Calculated properties

Q: What does r2SCAN+rVV10 give for zirconium(IV) carbonate [P2₁/c]?
A: The calculated density is 3.20 g/cm³, the E_compound − E_competing phases is 22 meV/atom and the atomization energy per atom is 6.45 eV per atom.

Task: estimate the r2SCAN+rVV10 result for Nb3MnP4 [P-6m2].
Answer: calculated density 6.09 g/cm³, atomization energy per atom 5.68 eV per atom and DOS at E_F 0.193 per eV per atom

Q: What does r2SCAN give for Ag₂ZrGa [Cmcm]?
A: The calculated density is 8.50 g/cm³, the E_compound − E_competing phases is 104 meV/atom, the atomization energy per atom is 3.83 eV per atom and the DOS at E_F is 0.54 per eV per atom.

Task: estimate the r2SCAN result for PdTl [P2₁3].
Answer: calculated density 13.22 g/cm³, atomization energy per atom 3.26 eV per atom and DOS at E_F 0.341 per eV per atom